First-principles data

Q: What does HSE03 give for a Zn substitutional on Li (ZnLi) in LiAg3I4 (space group P-43m, #215) (1 in 4)?
A: The theoretical widest gap near the Fermi level is 2.102 eV, the theoretical gap between filled and empty levels is 0.000 eV and the largest spin moment on one atom is 0.210 μB.

Q: What does vdW-DF-cx give for RuCoNi(11-20) (space group P3m1, #156) (5.1 Å film) (remark: doubtful: it includes the strain energy of another functional's geometry)?
A: The surface energy is 3.24 J/m².